Al substituting for Cu at the (101)[010] symmetric tilt grain boundary in θ-CuAl2, most stable site, one antisite atom per 0.92 nm²
functional: r2SCAN
remark: a lower structure of the clean boundary exists
minimum Al-Cu separation at the Al antisite: 2.44 Å
nearest-neighbour Al-Al distance of the antisite atom: 2.60 Å
Voronoi volume of the Al antisite: 14.2 Å³